{"compound": "NiPt5", "space_group": "P4/mmm", "method": "PBEsol+DMFT", "long-time d-shell moment in the paramagnet (maximum over sites) [μB]": 0.326, "largest unscreened (instantaneous) d-shell local moment [μB]": 1.053, "m*/m_band": 1.189}
{"compound": "hexagonal Mn3Ge", "space_group": "P63/mmc, no. 194", "system": "-0.75% uniaxial strain along [0001]", "method": "PBEsol", "density of states within about 0.2 eV of the Fermi energy [states/eV per atom]": 1.262, "spin polarization near the Fermi level [%]": 52.84, "largest on-site spin moment [μB]": 1.451, "E_strained − E_unstrained [meV/atom]": 0.881, "uniaxial stress (tension positive) [GPa]": -2.575, "experiment": "unstrained Mn3Ge (D0_19, P63/mmc): ordered moment = 2.4 μB (for Mn, 77 K, composition Mn3.4Ge)"}
{"compound": "orthorhombic MnFeZn4", "space_group": "Immm, no. 71", "system": "+1.12% shear strain between [100] and [001]", "method": "HSE06", "magnetic moment per atom [μB per atom]": 1.08}
{"compound": "monoclinic HfTiSe4", "space_group": "C2, no. 5", "method": "r2SCAN", "calculated electronic band gap [eV]": 0.24}